{"formula": "hcp lithium", "case": "+3% uniaxial strain along [0001]", "xc": "DFT (PBEsol)", "remark": "doubtful: the k-mesh, or the interpolation on it, may be too coarse", "strain energy [meV/atom]": 1.787, "uniaxial stress σ (positive in tension) [GPa]": 1.039}
{"formula": "H2CdO2", "sg": "P-3m1", "case": "-1% biaxial strain in the (0001) plane", "xc": "PBEsol+D3", "strain energy [meV/atom]": 0.928, "half-trace of the in-plane stress tensor (compression negative) [GPa]": -1.612}
{"formula": "diamond (carbon)", "case": "+2% biaxial strain in the (001) plane", "xc": "PET-MAD-S 1.6 (machine-learned potential)", "strain energy [meV/atom]": 14.48, "half-trace of the in-plane stress tensor (compression negative) [GPa]": 20.22}
{"formula": "antiperovskite CdNNi3", "case": "+2% biaxial strain in the (001) plane", "xc": "SevenNet-l3i5 (machine-learned potential)", "strain energy [meV/atom]": 5.919, "half-trace of the in-plane stress tensor (compression negative) [GPa]": 4.289}
{"formula": "zinc blende aluminum phosphide", "case": "+1% uniaxial strain along [111]", "xc": "RPBE", "strain energy [meV/atom]": 0.970, "uniaxial stress σ (positive in tension) [GPa]": 1.474}
{"formula": "KTaO3", "sg": "Pm-3m", "case": "-0.75% biaxial strain in the (001) plane", "xc": "DFT (PBEsol)", "strain energy [meV/atom]": 2.522, "half-trace of the in-plane stress tensor (compression negative) [GPa]": -3.973}
{"formula": "hcp yttrium", "sg": "P63/mmc", "case": "+1% biaxial strain in the (0001) plane", "xc": "MEAM (force field)", "strain energy [meV/atom]": 1.728, "half-trace of the in-plane stress tensor (compression negative) [GPa]": 0.823}
{"formula": "BaS3", "sg": "P-421m", "case": "-1% biaxial strain in the (110) plane", "xc": "PET-OMat-S (machine-learned potential)", "strain energy [meV/atom]": 1.388, "half-trace of the in-plane stress tensor (compression negative) [GPa]": -0.867}
{"formula": "CNNaO", "sg": "R3m", "case": "+2.4% biaxial strain in the (0001) plane, other dimensions held", "xc": "WC", "strain energy [meV/atom]": 1.599, "half-trace of the in-plane stress tensor (compression negative) [GPa]": 0.961}
{"formula": "B1 cadmium oxide", "case": "+0.8% uniaxial strain along [111]", "xc": "PET-MAD-S 1.6 (machine-learned potential)", "strain energy [meV/atom]": 0.375, "uniaxial stress σ (positive in tension) [GPa]": 1.175}
{"formula": "D022 vanadium trialuminide", "case": "+3% biaxial strain in the (001) plane, other dimensions held", "xc": "MACE-MPA-0 (machine-learned potential)", "strain energy [meV/atom]": 21.93, "half-trace of the in-plane stress tensor (compression negative) [GPa]": 7.549}
{"formula": "antifluorite lithium sulfide", "case": "-1% uniaxial strain along [111]", "xc": "PET-OMAD-S (machine-learned potential)", "strain energy [meV/atom]": 0.357, "uniaxial stress σ (positive in tension) [GPa]": -0.765}
{"formula": "InN2Sc", "sg": "P3m1", "case": "-2% biaxial strain in the (0001) plane", "xc": "DFT-LDA", "strain energy [meV/atom]": 8.100, "half-trace of the in-plane stress tensor (compression negative) [GPa]": -4.604}
{"formula": "gold(I) sulfide", "sg": "Pn-3m", "case": "-1% biaxial strain in the (001) plane", "xc": "MACE-MPA-0 (machine-learned potential)", "strain energy [meV/atom]": -0.045, "half-trace of the in-plane stress tensor (compression negative) [GPa]": 0.025}
{"formula": "Pb2S2SeSn", "sg": "I4/mmm", "case": "+0.75% biaxial strain in the (001) plane", "xc": "DFT (PBEsol)", "strain energy [meV/atom]": 1.272, "half-trace of the in-plane stress tensor (compression negative) [GPa]": 1.086}
{"formula": "α-titanium", "sg": "P63/mmc", "case": "+3% biaxial strain in the (0001) plane", "xc": "MEAM (force field)", "strain energy [meV/atom]": 18.36, "half-trace of the in-plane stress tensor (compression negative) [GPa]": 5.286}